Formula & Symmetry & Case & Functional & Remark & Result \\
\hline
orthorhombic Al$_{8}$Cu$_{2}$PtRu & C222, orthorhombic & under biaxial strain of -2.25% in the (001) plane, other dimensions fixed & TPSS & - & density of states within about 0.4 eV of the Fermi level 0.399 states/eV per atom \\
monoclinic Sn$_{4}$Si$_{4}$C$_{5}$Ge$_{3}$ & Pm, monoclinic & - & r²SCAN & - & density of states within about 0.4 eV of the Fermi level 0.117 states/eV per atom \\
CrMnPGe & Cm & -1% uniaxial strain along [100] & GGA-PBEsol & doubtful & density of states within about 0.4 eV of the Fermi level 0.742 states/eV per atom; largest spin moment on one atom 1.505 μB; energy relative to the unstrained cell 0.741 meV/atom; uniaxial stress, positive in tension -1.893 GPa \\
orthorhombic Mo$_{3}$NbS$_{8}$ & Imm2, orthorhombic & - & PBE+D3(BJ) & doubtful & density of states within about 0.4 eV of the Fermi level 0.241 states/eV per atom \\